First-principles data

Calculations on tetragonal TaSiAs (space group P4/nmm) (under biaxial strain of +1% in the (001) plane, other dimensions fixed) with DFT-r2SCAN yield a density of states within about 0.2 eV of the Fermi level of 0.261 states/eV per atom, an energy relative to the unstrained cell of 3.956 meV/atom and a mean in-plane stress, positive in tension of 3.838 GPa.
Calculations on hcp Al (space group P63/mmc) (started as hcp) with PBE+D3(BJ)-ATM yield a density of states within about 0.2 eV of the Fermi level of 0.419 states/eV per atom, a mean Fermi velocity of 14.58 10⁵ m/s, a shear modulus (Hill average) of 25.16 GPa, a Young's modulus (Hill average) of 68.54 GPa, an elastic constant C11 of 128.7 GPa and an elastic constant C12 of 62.80 GPa. In experiments on Al (Fm-3m), the shear modulus is 25 GPa and the Young's modulus is 70 GPa (thin rod).